First-principles data

## Ba6Re2ON6 in R-3, rhombohedral
r²SCAN results
2p-projected electron count per N site in the occupied bands: 4.3
N 2p-band center vs. EF (occupied states): -4.41 eV

## Ba6AsS2I3 in C2/m
r2SCAN+rVV10 results
absolute value of the nuclear quadrupole coupling constant of sulfur: 1.22 MHz
highest NQR transition frequency for S: 0.610 MHz